Computed values

With TASK on r²SCAN geometries, we obtain for InGaZnO4 (R3m) with Nb on 11.1% of the Zn sites (1.4×10²¹ cm⁻³) (crystal with Ga and Zn in separate layers, periodic array of neutral dopants, at the undoped r2SCAN lattice, no spin-orbit coupling) (remark: not checked against measurements) a mean energy of the lowest majority-spin Nb d level in the conduction band (above the valence band edge) of 3.71 eV, a bottom of the lowest majority-spin Nb d level in the conduction band (above the valence band edge) of 3.60 eV, a top of the lowest majority-spin Nb d level in the conduction band (above the valence band edge) of 3.77 eV, an occupancy of the lowest majority-spin Nb d level in the conduction band of 100 % and a share on Nb of the lowest majority-spin Nb d level in the conduction band of 73 %.

Calculations on SnO2 (P42/mnm) doped on the Sn site at an atomic ratio Nb/(Nb+Sn) of 6.25% (1.7×10²¹ cm⁻³) (periodically doped with neutral impurities, r2SCAN cell parameters from before doping, excluding SOC) with TASK on r²SCAN geometries (remark: not checked against measurements; dopant states pin the Fermi level, so the carrier count is an estimate) yield a mean energy of the lowest majority-spin Nb d level in the conduction band (above the valence band edge) of 3.11 eV, a bottom of the lowest majority-spin Nb d level in the conduction band (above the valence band edge) of 3.01 eV, a top of the lowest majority-spin Nb d level in the conduction band (above the valence band edge) of 3.16 eV, an occupancy of the lowest majority-spin Nb d level in the conduction band of 95 % and a share on Nb of the lowest majority-spin Nb d level in the conduction band of 76 %.

With TASK on r²SCAN geometries, we obtain for SnO2 (P42/mnm) with Nb on 3.12% of the Sn sites (8.6×10²⁰ cm⁻³) (periodic array of neutral dopants, at the undoped r2SCAN lattice, no spin-orbit coupling) (remark: not checked against measurements; dopant states pin the Fermi level, so the carrier count is an estimate) a mean energy of the lowest majority-spin Nb d level in the conduction band (above the valence band edge) of 3.21 eV, a bottom of the lowest majority-spin Nb d level in the conduction band (above the valence band edge) of 3.19 eV, a top of the lowest majority-spin Nb d level in the conduction band (above the valence band edge) of 3.23 eV, an occupancy of the lowest majority-spin Nb d level in the conduction band of 88 % and a share on Nb of the lowest majority-spin Nb d level in the conduction band of 74 %.

Calculations on In2O3 (Ia-3) with Nb on 6.25% of the In sites (1.9×10²¹ cm⁻³) (periodic array of neutral dopants, site beside 6 O, at the undoped r2SCAN lattice, site symmetry 2, no spin-orbit coupling) with HSE06 on r²SCAN geometries (remark: not checked against measurements; another form is close in energy, and other methods may prefer it) yield a mean energy of the lowest majority-spin Nb d level in the conduction band (above the valence band edge) of 3.50 eV, a bottom of the lowest majority-spin Nb d level in the conduction band (above the valence band edge) of 3.40 eV, a top of the lowest majority-spin Nb d level in the conduction band (above the valence band edge) of 3.54 eV, an occupancy of the lowest majority-spin Nb d level in the conduction band of 100 % and a share on Nb of the lowest majority-spin Nb d level in the conduction band of 73 %.